Compound	System	Method	Remark	Result
a-InGaZnO₄ at a low density of 5.24 g/cm³	Zn atom (bonded to 4 O at 1.93 to 1.98 Å), pristine structure from quench run 8	r2SCAN with semicore states	such values missed their lab check; a learned potential made the glass	nuclear quadrupole coupling constant C_Q of ⁶⁷Zn 22.9 MHz
non-crystalline In–Ga–Zn oxide with [In]:[Ga]:[Zn] = 1:1:4	Zn atom (bonded to 4 O at 1.89 to 2.02 Å), pristine structure from quench run 1	HSE06 on r2SCAN geometries	such values missed their lab check; a learned potential made the glass	nuclear quadrupole coupling constant C_Q of ⁶⁷Zn -18.0 MHz
amorphous In-Ga-Zn oxide (In:Ga:Zn = 3:1:2)	Zn atom (bonded to 4 O; 2.48 Å from the defect) at interstitial H (charge -1; as H on metal; nearest metals In at 1.7 Å, Zn at 2.4 Å, Zn at 2.4 Å, Zn at 2.5 Å and In at 2.8 Å)	HSE06 on r2SCAN geometries	such values missed their lab check; a learned potential made the glass; usually not the lowest form at this charge	nuclear quadrupole coupling constant C_Q of ⁶⁷Zn 22.2 MHz
amorphous In-Ga-Zn oxide (In:Ga:Zn = 1:1:2)	Zn atom (bonded to 3 O and 2 H; to 4 O without the defect; 1.71 Å from the defect) at an O vacancy holding two H (charge 0; as two H on metals; the missing O was bonded to 1 In and 3 Zn; nearest metals Zn at 1.8 Å, In at 2.1 Å, Zn at 2.1 Å, Zn at 2.6 Å and Zn at 3.5 Å)	LAK on r2SCAN geometries	such values missed their lab check; a learned potential made the glass	nuclear quadrupole coupling constant C_Q of ⁶⁷Zn 38.3 MHz
amorphous Ga-Zn oxide (Ga:Zn = 1:5)	Zn atom (bonded to 4 O at 1.96 to 2.10 Å), defect-free, quenched sample 1	HSE06 on r2SCAN geometries	such values missed their lab check; a learned potential made the glass	nuclear quadrupole coupling constant C_Q of ⁶⁷Zn 26.8 MHz
amorphous In-Zn oxide (In:Zn = 1:3)	Zn atom (with a share of the trapped electrons; neighbours O at 1.93, 1.95 and 2.08 Å; nearest metal Zn at 2.44 Å; 1.69 Å from the defect) at an O vacancy holding one H (charge -1; as H on metal; the missing O was bonded to 4 Zn; nearest metals Zn at 1.3 Å, Zn at 1.7 Å, Zn at 1.7 Å, Zn at 2.8 Å and In at 3.3 Å)	r2SCAN	such values missed their lab check; a learned potential made the glass; it may ionize in a larger cell; metals trap two of the electrons, and in HSE06 such forms are almost never as stable as charge +1; includes a lasting rearrangement of the glass; the sign means little, as η is near 1	nuclear quadrupole coupling constant C_Q of ⁶⁷Zn 24.5 MHz; electric field gradient asymmetry parameter 0.97